Computed values

When one H2O molecule in amorphous MgSiO3 (at one cell's lowest site, centred 2.52 Å from the nearest atom of the undisturbed glass, closest contact H to O 1.73 Å) is calculated with PBE0-D3(BJ) on r2SCAN+rVV10 geometries (remark: not checked against measurements; a learned potential made the glass; for the intact gas, which may also react with the glass), the insertion energy (from the gas phase, negative when bound) is -1.36 eV.